[DFT-PBE] orthorhombic NiGe: formation energy = -0.3 eV per atom
[DFT-PBE] wurtzite CdS: formation energy = -0.7 eV per atom; vs observed: formation enthalpy = -162 kJ/mol (α (hexagonal), 298 K)
[MACE-MPA-0+D3(BJ) (machine-learned potential)] BiSbSeTe2 (C2/m), sheet, 1 layer: formation energy = -0.2 eV per atom
[DFT (LDA)] GeSi₂N₄ (P2₁/m, #11) (remark: doubtful): formation energy = -1.0 eV per atom
[SevenNet-l3i5 (machine-learned potential)] YLuSi₂O₇ (C2, #5): formation energy = -3.3 eV per atom
[DFT (r2SCAN)] Ni₂Pt₄Si₃ (Amm2, #38) (remark: doubtful: it includes the strain energy of another functional's geometry): formation energy = -0.6 eV per atom
[DFT-PBEsol] ZrSiO₄ (P2, #3) (remark: doubtful: it includes the strain energy of another functional's geometry): formation energy = -3.0 eV per atom; vs observed: ZrSiO4 (zircon, I41/amd): formation enthalpy = -2033.4 kJ/mol (298 K)
[DFT-PBEsol] Hf₄Sn₂SiGeO₁₆ (P4̄m2, #115) (remark: doubtful: it includes the strain energy of another functional's geometry): formation energy = -2.6 eV per atom
[DFT-PBE] Co₂IrPtNi₄Si₈ (Pm, #6): formation energy = -0.6 eV per atom
[DFT-PBEsol] ScInAlN₃ (Cm, #8): formation energy = -1.1 eV per atom
[PW91] Zn₂GeSiN₄ (Pc, #7) (remark: doubtful: it includes the strain energy of another functional's geometry): formation energy = -0.5 eV per atom
[DFT-PBE] Ti₃VWSi₃ (P6₃22, #182): formation energy = -0.7 eV per atom
[DFT-PBE] TiGeSi₂N₄O₂ (P1, #1): formation energy = -1.4 eV per atom
[BLYP+D3(BJ)] LaSO (Cmce, #64) (remark: doubtful: it includes the strain energy of another functional's geometry): formation energy = -3.1 eV per atom
[DFT-PBEsol] NaLaHfZrO6 (Cm): formation energy = -3.3 eV per atom
[DFT-PBE] HfZrSi2 (Pmn21) (remark: doubtful: it includes the strain energy of another functional's geometry): formation energy = -0.9 eV per atom
[DFT-PBE] Y₂AlGaO₆ (R3̄, #148): formation energy = -2.9 eV per atom
[SevenNet-0 (machine-learned potential)] MgHfO₃ (I4/mcm, #140): formation energy = -2.9 eV per atom
[PET-OMat-S (machine-learned potential)] MgZn4S5 (R3m): formation energy = -0.9 eV per atom
[DFT-PBE] RhPt (P4/mmm, #123) (remark: doubtful: it includes the strain energy of another functional's geometry): formation energy = 0.0 eV per atom
[r2SCAN+D3(BJ)] In₂TeSe (Pmn2₁, #31): formation energy = -0.5 eV per atom
[PET-MAD-S 1.6 (machine-learned potential)] PdPb₄ (Ccce, #68): formation energy = -0.2 eV per atom
[PET-MAD-S 1.6 (machine-learned potential)] CsRb₃F₄ (Pm3̄m, #221): formation energy = -2.9 eV per atom
[LAK] MgCd₄HgSe₆ (Cm, #8) (remark: doubtful: it includes the strain energy of another functional's geometry): formation energy = -0.8 eV per atom